{"formula": "Ba3V4Ag3", "sg": "R3m", "xc": "r2SCAN", "largest atomic moment [μB]": 1.98, "magnetisation [T]": 0.18, "size of the spin polarisation at Fermi level [%]": 24}
{"formula": "Y2MgO4", "sg": "P2_1/m, #11", "xc": "r2SCAN", "volume [Å³ per atom]": 13}
{"formula": "Fe2ZnGa", "sg": "P4/mmm, #123", "xc": "r2SCAN", "volume [Å³ per atom]": 13}
{"formula": "Sr2CdPb", "sg": "Fm-3m, #225", "xc": "r2SCAN", "shear modulus [GPa]": 23, "Young's modulus [GPa]": 55}
{"formula": "NiAu2ZrO4", "sg": "P-1", "xc": "r2SCAN+U", "magnetic moment [μB per atom]": 0.0}
{"formula": "Ni2Rh2O5", "sg": "C2/m, #12", "xc": "r2SCAN+U", "calculated least direct gap [eV]": 1.38}
{"formula": "ZnMn2(PO4)2·H2O", "sg": "P2_1/c, #14", "xc": "r2SCAN+U", "formation energy [eV per atom]": -2.1}
{"formula": "ScHf2N", "sg": "P3m1, #156", "xc": "r2SCAN", "remark": "the magnetic order is undecided", "largest atomic moment [μB]": 0.13, "magnetisation [T]": 0.00, "size of the spin polarisation at Fermi level [%]": 3}